r2SCAN run on CaCu9Si2(301) surface (space group I4_1/amd) finished: surface energy = 1.54 J/m²
r2SCAN run on Ga14AlTiO24 (space group P1) finished: volume = 10.5 Å³ per atom
BEEF-vdW, on RPBE's structures run on MnNi2(113) surface (space group P4/mmm), slab: large finished: adsorption energy of H by BEEF-vdW = -0.41 eV, adsorption energy of N by BEEF-vdW = -0.23 eV, adsorption energy of H less that of N by BEEF-vdW = -0.18 eV
r²SCAN+rVV10 run on Sn3As2Te2S4 (space group R-3m) finished: shear modulus = 26 GPa, Young's modulus = 66 GPa